## AlGa3O6 (space group Cm), +2% equibiaxial strain in (010)
DFT-PBEsol results
remark: doubtful
hole eff. mass (directional harmonic avg.): 3.429 m_e

## PbCd5Se6 (space group P3m1)
revPBE results
remark: doubtful
hole eff. mass (directional harmonic avg.): 2.724 m_e

## ScGa2AlS6 (space group R3)
DFT-PBE results
hole eff. mass (directional harmonic avg.): 0.889 m_e

## In2GaAlN4 (space group P3m1), +1% biaxial strain parallel to (0001), zero out-of-plane strain
DFT-PBEsol results
hole eff. mass (directional harmonic avg.): 0.254 m_e
E_strained − E_unstrained: 2.737 meV per atom
mean in-plane normal stress in the tension-positive convention: 3.474 GPa

## In3GaS4 (space group Pm)
PBE+D3(BJ) results
hole eff. mass (directional harmonic avg.): 0.283 m_e
isotropic shear modulus μ (Hill approximation): 17.98 GPa
Young's modulus E in the Hill approximation: 45.13 GPa
ν_VRH: 0.255

## InGa2AlAs4 (space group Cm)
TPSS results
hole eff. mass (directional harmonic avg.): 0.072 m_e

## Ga2SeS (space group P63mc), +2% [1-100] uniaxial strain, lateral dimensions fixed
PBE+D3(BJ) results
hole eff. mass (directional harmonic avg.): 0.310 m_e
E_strained − E_unstrained: 2.520 meV per atom
uniaxial tensile stress (negative in compression): 1.922 GPa

## InAl2GaS6 (space group R3), +3.6% equibiaxial strain in (11-20)
revPBE results
hole eff. mass (directional harmonic avg.): 0.629 m_e

## Sc5InN6 (space group C2/m)
DFT (LDA) results
hole eff. mass (directional harmonic avg.): 0.472 m_e

## GeHf2O6 (space group C222), +2% equibiaxial strain in (100)
PW91 results
remark: doubtful
hole eff. mass (directional harmonic avg.): 2.829 m_e

## SnGeO4 (space group P21/c)
LAK results
hole eff. mass (directional harmonic avg.): 1.520 m_e

## Sc4AlGaN6 (space group C2/m), +2.4% biaxial strain in the (001) plane
LDA (VWN) results
hole eff. mass (directional harmonic avg.): 0.439 m_e

## CaCO3 (space group Pnma)
PBEsol+D3 results
remark: doubtful
hole eff. mass (directional harmonic avg.): 2.696 m_e

## AlN (space group P63/mmc)
LDA (VWN) results
hole eff. mass (directional harmonic avg.): 1.908 m_e

## SnO2 (space group P42/nmc)
DFT (LDA) results
hole eff. mass (directional harmonic avg.): 1.016 m_e

## Sn3TiS4Se4 (space group P3m1)
DFT-PBEsol results
remark: doubtful: the gap is so narrow that the bands may be inverted
hole eff. mass (directional harmonic avg.): 0.176 m_e

## Li8SrCdB4O12 (space group P2/m)
PBE+D3(BJ) results
remark: doubtful
hole eff. mass (directional harmonic avg.): 5.834 m_e

## Sn3SiO8 (space group R-3)
mBJ results
hole eff. mass (directional harmonic avg.): 2.463 m_e

## HfO2, two-dimensional (2D) nanosheet
DFT-PBE results
hole eff. mass (directional harmonic avg.): 2.365 m_e

## WTeO6 (space group P21)
DFT-PBE results
hole eff. mass (directional harmonic avg.): 1.397 m_e

## Hf2SnGeO8 (space group Cmmm)
rev-vdW-DF2 results
hole eff. mass (directional harmonic avg.): 1.783 m_e

## wolframite-type ScTaO4 (space group P2/c), +3% uniaxial strain along [001], other dimensions held
DFT-r2SCAN results
hole eff. mass (directional harmonic avg.): 2.974 m_e
uniaxial tensile stress (negative in compression): 9.359 GPa

## BaSrHf2O6 (space group P4/mmm)
DFT-r2SCAN results
remark: doubtful
hole eff. mass (directional harmonic avg.): 1.256 m_e

## Pb2TiSnO6 (space group P4/mmm)
DFT (LDA) results
hole eff. mass (directional harmonic avg.): 0.450 m_e

## InGaN2 (space group P63mc), external pressure of 4 GPa
DFT-PBEsol results
hole eff. mass (directional harmonic avg.): 0.694 m_e

## AlB3N3As (space group Imm2)
DFT (LDA) results
hole eff. mass (directional harmonic avg.): 0.529 m_e

## SrMg2As2 (space group P-3m1)
PBEsol+D3(BJ) results
hole eff. mass (directional harmonic avg.): 0.239 m_e

## alpha-LiSiNO, -2.4% [010] uniaxial strain
PBE+D3 results
hole eff. mass (directional harmonic avg.): 2.238 m_e

## BaCaTi2O6 (space group Amm2), +2% equibiaxial strain in (001)
DFT-PBE results
hole eff. mass (directional harmonic avg.): 1.361 m_e
E_strained − E_unstrained: 9.198 meV per atom
mean in-plane normal stress in the tension-positive convention: 5.903 GPa

## KSrCO3F (space group P-6m2), +1.5% uniaxial strain along [0001], other dimensions held
DFT-PBEsol results
remark: doubtful
hole eff. mass (directional harmonic avg.): 1.794 m_e

## AlGaPAs (space group Pmc21), [001], [010] shear strain component = +1.2%
DFT-PBEsol results
hole eff. mass (directional harmonic avg.): 0.268 m_e
E_strained − E_unstrained: 0.342 meV per atom
shear stress σs: 0.425 GPa

## PbSbS2Br (space group C2/m), +2% [100] uniaxial strain, lateral dimensions fixed
r2SCAN+rVV10 results
hole eff. mass (directional harmonic avg.): 0.987 m_e
E_strained − E_unstrained: 1.822 meV per atom
uniaxial tensile stress (negative in compression): 1.018 GPa